clean Ir(111), ordered monolayer of the carboxylic acid C3H6O2 (R-COOH → RCOO* + ½ H2, R = ethyl), packing density 3.93 molecules/nm², 1 per supercell
functional: rev-vdW-DF2
remark: this kind of calculation missed its lab check; such changes were mostly too negative
ΔWF upon coating: -2.03 eV

otherwise H-terminated 4H-SiC(0001) with bilayer steps, reaction H(g) + SiH2Cl* → SiH2* + HCl(g) (abstraction by a radical) at a surface C atom at a step's edge, H on an adjacent C, 2.62 nm² surface cell
functional: transition-state theory on HSE06-D3(BJ)//r²SCAN+rVV10
remark: r2SCAN+rVV10 missed its lab check on barriers
log10 of the rate in s⁻¹ per unoccupied site for gas-phase reactant at 1 Torr crossing the barrier at 1100 °C: 3.7
log10 of the rate in s⁻¹ per unoccupied site for gas-phase reactant at 1 Torr crossing the barrier at 1350 °C: 4.1
log10 of the rate in s⁻¹ per unoccupied site for gas-phase reactant at 1 Torr crossing the barrier at 1600 °C: 4.3

α-alumina (space group No. 167), F_O–F_O center, charge +1, spin 1/2, about C2 symmetry, nucleus: O with 4 Al at 1.80 to 1.99 Å, 1.8 Å from the atom with the most spin, mean of 2 alike, the higher in isotropic coupling's size of 2 such
functional: r²SCAN on HSE06 geometries
remark: this charge is never the stable one; in a test radical the isotropic part was over 25% off the all-electron value
isotropic ¹⁷O HFCC: -12.0 MHz
¹⁷O dipolar hyperfine coupling T (A∥ = a_iso + 2T): -1.08 MHz

monoclinic hafnium oxide, Ti_Hf–Sr_Hf center, charge -2, atom: Sr with 7 O at 2.28 to 2.50 Å, part of the defect
functional: r²SCAN ΔSCF
remark: such values missed their lab check, which had only other elements
Sr 3d XPS chemical shift vs. Sr on the Hf site (q = -2): 0.33 eV
initial-state contribution to the Sr 3d core-level shift relative to substitutional Sr on the Hf site in charge state -2: 0.33 eV
Sr 3d XPS shift due to final-state effects (referenced to strontium substituting for hafnium in the -2 charge state): 0.00 eV

diamond-cubic germanium (space group No. 227), Mn_i, at the measured lattice, charge +2, spin 5/2, about Td symmetry, nucleus: Ge with 4 Ge at 2.44 to 2.45 Å, 5.02 Å from the atom with the most spin, mean of 4 alike
functional: PBEsol on HSE06 geometries
Voronoi atomic spin population ρ: 0.022 electrons

gaseous Ru(acac)(cod), name: (acetylacetonato)(1,5-cyclooctadiene)ruthenium
functional: G0W0@ωB97X-D3(BJ)//ωB97X-D3(BJ)
remark: not checked against measurements
binding energy of occupied level 1, counted from the highest, with levels of like energy grouped: 6.9 eV
binding energy of occupied level 2, counted from the highest, with levels of like energy grouped: 7.4 eV
binding energy of occupied level 3, counted from the highest, with levels of like energy grouped: 7.8 eV
binding energy of occupied level 4, counted from the highest, with levels of like energy grouped: 7.9 eV
binding energy of occupied level 5, counted from the highest, with levels of like energy grouped: 8.0 eV
binding energy of occupied level 6, counted from the highest, with levels of like energy grouped: 8.1 eV

SiHCl3* dissociation to SiHCl2* + Cl* on the (110) face of Si-terminated Mo3Si carrying 3.7 PF3 per nm², surface cell area 1.35 nm²
functional: RPBE//rev-vdW-DF2
remark: a lower path, on which other bonds change too, may exist; the reactant is unbound in this method, so this means little
reaction barrier measured from the adsorbed reactant: 0.99 eV

the aqueous cleavage of the Ge-Si bond of GeH(SiH3)(OH)-SiH3 (a cluster model of SiGe) by HF2⁻ with NH4⁺, 3 further explicit waters, etchant at 1 mol/L, its parts already together, an alternative to the lowest path found, direct path with no adduct
functional: ωB97M-V/C-PCM//B3LYP-D4
remark: this method missed its lab check; ωB97M-V's barriers for Ge and SiGe are far above those from measured etch rates
free energy of activation ΔG_act (25 °C, max. rise from reactants or any prior minimum): 155.0 kJ mol⁻¹

O-deficient monoclinic HfO2 (P21/c) with 3.12% of O sites vacant and uncompensated, lattice-matched to the (001) plane of the polar phase at -2% biaxial strain, in its own lowest-energy orientation, Hf32O62 supercell
functional: LDA
remark: not checked against measurements
relative energy (polar Pca2_1 film = 0): -34.1 meV per formula unit

ZnEt2 adsorbed on bare zinc-blende ZnS(110), coverage 0.82 per nm², intact
functional: r²SCAN+rVV10
deformation energy of the substrate: 0.36 eV
ΔE_def of the adsorbate: 0.56 eV
interaction energy of the deformed adsorbate and surface: -2.01 eV
non-local van der Waals contribution to the adsorption energy: -0.47 eV

Si (silicon) (space group No. 227), vanadium impurity on silicon site at an intrinsic (vacancy-type) Frank partial dislocation, Burgers vector 1/3⟨111⟩, line along ⟨110⟩, fault plane (111), core structure: 5/7 ring, with every atom fourfold, one defect per 15.4 Å of line
functional: HSE06 on r²SCAN geometries
remark: not checked against measurements
equilibrium charge state q at the dislocation core for E_F = E_VBM + E_g/2: 0.00 e
stable q (bulk site, E_F − E_V = E_g/2): -1 e
(0/-1) transition level above the bulk valence band maximum for the defect in bulk material: 0.23 eV

2H-molybdenum ditelluride (space group No. 194), Gd_Mo
functional: HSE06
remark: the carriers may be the host's own; not checked against measurements
ZPL (e⁻ capture at q = 0): 0.82 eV
lattice relaxation energy for electron capture by the 0 charge state: 0.08 eV
peak photon energy emitted if electron capture by the 0 charge state is radiative: 0.74 eV
300 K emission peak width (FWHM) for capture of a CBM electron by the 0 charge state: 0.15 eV